First-principles data

Calculations on the point defect Hf_Ir^{×} in ScHfIrPd [F-43m, #216] (32-atom simulation cell, with respect to the elemental phases) with r²SCAN yield a formation energy of 3.79 eV. Calculations on the point defect In_i^{×} in Mg14InBi [P-6m2, #187] (48-atom simulation cell, with respect to the elemental phases) with GGA-PBEsol (remark: doubtful) yield a formation energy of 1.55 eV. With DFT-LDA, we obtain for the point defect Vac_Ti^{×} (15-fold site) in Ti4N [Cmmm, #65] (Ti-rich limit, 30-atom supercell) (remark: doubtful: it includes the strain energy of another functional's geometry) a formation energy of 4.24 eV. Calculations on the point defect Sc_Ga^{×} (site 1 of 4) in ScGa4AlN6 [P3m1, #156] (36-atom simulation cell, with respect to the elemental phases) with HSE yield a formation energy of -2.14 eV. With r2SCAN+SOC, we obtain for the point defect Vac_Sb^{×} in Zr5Sb3P [P63/mcm, #193] (36-atom simulation cell, with respect to the elemental phases) (remark: doubtful: it includes the strain energy of another functional's geometry) a formation energy of 3.07 eV. With r2SCAN+D3(BJ)-ATM, we obtain for the point defect Va_Pd^{×} (site 3 of 5) in VPd14Ga [P4/mmm, #123] (32-atom simulation cell, with respect to the elemental phases) a formation energy of 1.49 eV. Calculations on the point defect C_i^{×} in Zr4AuSnC2 [P-6m2, #187] (32-atom simulation cell, with respect to the elemental phases) with AM05 (remark: doubtful: it includes the strain energy of another functional's geometry) yield a formation energy of 0.85 eV. Calculations on the point defect Vac_In^{×} (site 1 of 3) in In3Ga5Se6S2 [P3m1, #156] (48-atom simulation cell, with respect to the elemental phases) with HSE06+D3(BJ) (remark: doubtful: it includes the strain energy of another functional's geometry) yield a formation energy of 2.78 eV. Calculations on the point defect H_i^{×} in SnN2 [Pa-3, #205] (Sn-rich limit, 24-atom supercell) with HSE (remark: doubtful: it includes the strain energy of another functional's geometry) yield a formation energy of 2.95 eV. Calculations on the point defect H_i^{×} in NbW6Mo5 [Immm, #71] (24-atom simulation cell, with respect to the elemental phases) with r2SCAN+SOC (remark: doubtful: it includes the strain energy of another functional's geometry) yield a formation energy of 0.52 eV. With revTPSS, we obtain for the point defect Vac_Os^{×} (6-fold site) in Sc4Os7Ge6 [Im-3m, #229] (34-atom simulation cell, with respect to the elemental phases) (remark: doubtful: it includes the strain energy of another functional's geometry) a formation energy of 1.87 eV. Calculations on the point defect Vac_O^{×} in Sc6Cu2O [P21/c, #14] (36-atom simulation cell, with respect to the elemental phases) with r2SCAN+D3(BJ) yield a formation energy of 6.95 eV.